* vacant O site near the interface of (001)-oriented monoclinic HfO2 on amorphous SiO2, 6.0 Å into the amorphous SiO2 from interface 1, total charge 0, reaction: Si-Si + HCl → Si-Cl + H-Si: r²SCAN + transition-state theory with a kT/h prefactor (remark: one path at one site in one model; the reactants have a lower arrangement; not checked against measurements) log10 of the forward rate constant (s⁻¹) from the ZPE-corrected barrier at 125 °C -1.1, log10 of the forward rate constant (s⁻¹) from the ZPE-corrected barrier at 400 °C 4.9